DFT results

When tetragonal BaIrK2O4 (space group I-4m2, #119) (+2% equibiaxial strain in (001)) is calculated with M06-SX, the net magnetic moment μ is 0.00 μ_B/atom.

When monoclinic Cl6Cr2Mg (space group C2/m, #12) is calculated with DFT-HSE06, the net magnetic moment μ is 0.89 μ_B/atom.

When CoAg6Al (space group P4/mmm) (+2.25% biaxial strain in the (001) plane) is calculated with TM, the electronic DOS in a window of about ±0.4 eV centered on the Fermi energy is 0.398 states/eV per atom and the max. atomic spin moment ms is 1.854 Bohr magnetons.

We ran rVV10 on monoclinic C6H2Br4 (space group P2_1/c, #14) and found that its electron effective mass is 1.52 mₑ.

When tetragonal B2C3Co2LaY2 (space group I4/mmm, #139) is calculated with DFT-PBEsol, the net magnetic moment μ is 0.09 μ_B/atom.

When trigonal AsB3P2 (space group P3m1, #156) is calculated with DFT-r2SCAN, the lattice constant a is 3.266 Å, the unit cell dimension c is 8.000 Å, the density is 3.805 g/cm3 and the average nearest-neighbor distance is 1.973 Å.

We ran TM on tetragonal SiTiZr (space group I4/mmm, #139) and found that its enthalpy of formation is -0.87 eV atom⁻¹.

We ran MACE-MPA-0 (machine-learned potential) on trigonal Ni3Si4Zr2 (space group P-3m1, #164) (remark: without LO-TO splitting) and found that its highest optical phonon frequency at Γ is 334 cm-1.

When tetragonal AlBi2O6V (space group P4/mmm, #123) is calculated with SevenNet-0 (machine-learned potential), the elastic stiffness coefficient c44 is 52.41 GPa, the isotropic Poisson ratio (VRH) is 0.355, the aggregate compressional wave velocity VP is 5.454 km s⁻¹, the speed of sound (shear waves, polycrystal) is 2.588 km s⁻¹ and the θD^el is 381.0 K.

When Mn2Pt2PdNi (space group P4mm) is calculated with DFT-PBEsol, the net magnetic moment μ is 1.29 μ_B/atom.

We ran MACE-MPA-0 (machine-learned potential) on CdPtSn (space group F-43m) and found that its enthalpy of formation is -0.40 eV atom⁻¹.

When orthorhombic As6Ba3Ir3NiRu2 (space group F222, #22) (+2.4% equibiaxial strain in (100)) is calculated with DFT-PBEsol, the cell volume per atom is 21.3 A^3/atom.

When rhombohedral AgAu3Sn4 (space group R3, #146) is calculated with DFT (LDA), the enthalpy of formation is -0.12 eV atom⁻¹.

When orthorhombic Ag4Ni (space group Immm, #71) (at the lattice parameters of AuAg4) is calculated with optPBE-vdW, the electronic DOS in a window of about ±0.2 eV centered on the Fermi energy is 0.638 states/eV per atom.

When monoclinic Ag2S3Si (space group P2_1/c, #14) (+3% [010] uniaxial strain, lateral dimensions fixed) is calculated with DFT-HSE06, the calculated Eg is 2.52 eV.

When trigonal AlCu2O4V (space group P-3m1, #164) is calculated with DFT (LDA), the electronic DOS in a window of about ±0.2 eV centered on the Fermi energy is 0.319 states/eV per atom, the electron spin polarization in an energy window around EF is 22.15 % and the max. atomic spin moment ms is 1.265 Bohr magnetons.

When rhombohedral BiLaO6Sn2 (space group R-3, #148) (+1.5% [11-20] uniaxial strain, lateral dimensions fixed) is calculated with HSE06@PBE, the calculated direct gap Eg,dir is 2.387 eV.

When GaBPAs (space group Pmm2) is calculated with DFT-PBEsol (remark: without LO-TO splitting), the highest optical phonon frequency at Γ is 641 cm-1.

When orthorhombic SSc3Se2 (space group Immm, #71) is calculated with PET-MAD-S 1.6 (machine-learned potential), the enthalpy of formation is -1.93 eV atom⁻¹.

When monoclinic MgPbSe5Sn3 (space group Cm, #8) (+1% [001] uniaxial strain, lateral dimensions fixed) is calculated with DFT-HSE06, the calculated Eg is 0.43 eV.

When BaRhIrSn2 (space group I-4m2) is calculated with mBEEF (remark: doubtful: it includes the strain energy of another functional's geometry), the enthalpy of formation is -0.57 eV atom⁻¹.

When hexagonal AgNiSr2 (space group P6_3/mmc, #194) is calculated with MACE-MPA-0 (machine-learned potential), the shear modulus (VRH average) is 10.23 GPa, the E_Hill is 26.61 GPa, the elastic stiffness coefficient c11 is 44.97 GPa, the elastic stiffness coefficient c12 is 22.68 GPa, the elastic stiffness coefficient c13 is 8.71 GPa and the elastic stiffness coefficient c33 is 35.25 GPa.

When tetragonal Cd2CuScTe4 (space group I-42m, #121) is calculated with GAM, the elastic stiffness coefficient c13 is 25.97 GPa, the elastic stiffness coefficient c33 is 41.12 GPa, the elastic stiffness coefficient c44 is 15.94 GPa, the isotropic Poisson ratio (VRH) is 0.329, the aggregate compressional wave velocity VP is 3.111 km s⁻¹ and the speed of sound (shear waves, polycrystal) is 1.572 km s⁻¹.

We ran MACE-MPA-0 (machine-learned potential) on monoclinic Al6TiW (space group C2/m, #12) (-0.5% [100] uniaxial strain) and found that its E_strain is 0.311 meV/atom and its σ_uniaxial (tensile > 0) is -1.330 GPa.

We ran DFT (LDA) on trigonal Ir2RuSi2 (space group P-3m1, #164) and found that its electronic DOS in a window of about ±0.2 eV centered on the Fermi energy is 0.540 states/eV per atom.

When tetragonal Cl6IP (space group P-42_1m, #113) is calculated with HSE06+D3, the calculated direct gap Eg,dir is 3.452 eV and the median photon energy hν for optical transitions is 9.683 eV.

When orthorhombic Al6As5BP2 (space group Imm2, #44) (under biaxial strain of +1% in the (001) plane, other dimensions fixed) is calculated with DFT-HSE06, the calculated direct gap Eg,dir is 1.451 eV.

When CrNi5Cu2 (space group I4/mmm) is calculated with DFT-r2SCAN, the net magnetic moment μ is 0.53 μ_B/atom.

We ran DFT-PBEsol on cubic AlNb6Sb (space group Pm-3, #200) and found that its cell volume per atom is 17.5 A^3/atom.

When monoclinic HfIn2O7Si (space group Cm, #8) is calculated with DFT-HSE06, the cell volume per atom is 13.5 A^3/atom.

We ran DFT-r2SCAN on hexagonal BiC2ZnZr4 (space group P-6m2, #187) (+1% equibiaxial strain in (10-10)) and found that its electronic DOS in a window of about ±0.2 eV centered on the Fermi energy is 0.531 states/eV per atom, its E_strain is 2.198 meV/atom and its average in-plane normal stress (+ tensile, − compressive) is 1.993 GPa.

We ran DFT-HSE06 on BaSrCa4P2As2 (space group I4mm) (on the lattice of BaSrCa4P2Sb2) and found that its calculated direct gap Eg,dir is 2.119 eV.